First-principles data

tetragonal Ba2MgPt3Sb4 in P-4m2, No. 115 was studied in r2SCAN+rVV10, where its average volume of barium atoms by Bader partitioning equals 25.8 Å³, its average volume of magnesium atoms by Bader partitioning equals 6.9 Å³, its average volume of platinum atoms by Bader partitioning equals 26.5 Å³ and its average volume of antimony atoms by Bader partitioning equals 27.4 Å³.
cubic In7Br9 in Pa-3, No. 205 was studied in r2SCAN+rVV10, where its ratio of bulk modulus to shear modulus equals 1.93, its longitudinal sound velocity equals 2.45 km s⁻¹, its S-wave velocity VS equals 1.35 km s⁻¹, its average sound speed v_avg equals 1.51 km s⁻¹, its Debye characteristic temperature equals 143 K and its minimum lattice thermal conductivity κ_min equals 0.29 W/(m·K).
tetragonal Ba4IrAu in I4/mcm, No. 140 was studied in r2SCAN meta-GGA, where its Ba 5p orbital occupancy per atom equals 6.0, its centre of gravity of the occupied Ba 5p states with respect to the Fermi energy equals -14.20 eV, its Ir 5d orbital occupancy per atom equals 8.9, its centre of gravity of the occupied Ir 5d states with respect to the Fermi energy equals -1.77 eV, its Au 5d orbital occupancy per atom equals 9.8 and its centre of gravity of the occupied Au 5d states with respect to the Fermi energy equals -4.73 eV.
Within r2SCAN+U shifted to the HSE06 gap, monoclinic RbMoF4 in P2_1/c, No. 14 is found to have a refractive index extrapolated to infinite wavelength of 1.57, a high-frequency dielectric constant of 2.46, a refractive index at a wavelength of 589 nm of 1.59, a static electronic birefringence of 0.034, a birefringence at a wavelength of 589 nm of 0.034 and an Abbe number Vd of 51.
Within r2SCAN meta-GGA, rock salt CeS is found to have an avg. Bader charge (Ce) of 1.56 e and an avg. Bader charge (S) of -1.56 e.
orthorhombic TiCoSn in Pnma, No. 62 was studied in r2SCAN meta-GGA, where its free-carrier plasma frequency equals 2.06 eV, its rms band velocity at the Fermi level equals 2.40 ×10⁵ m/s, its product of resistivity and mean free path equals 30.4 ×10⁻¹⁶ Ω m², its smallest intraband plasma frequency equals 1.96 eV, its largest principal plasma frequency equals 2.13 eV and its resistivity × MFP along the best axis equals 28.2 ×10⁻¹⁶ Ω m².
Within r2SCAN meta-GGA, orthorhombic CrCoNiRh in Pmmm, No. 47 is found to have an E_form of 0.0 eV/atom.
monoclinic HgHF3 in P2_1/c, No. 14 was studied in r2SCAN meta-GGA, where its H-site Vzz equals 1.19 ×10²¹ V/m², its (Vxx − Vyy)/Vzz at the H site equals 0.08, its magnitude of CQ(H) equals 0.082 MHz and its position of the highest-frequency peak in the hydrogen NQR spectrum equals 0.063 MHz.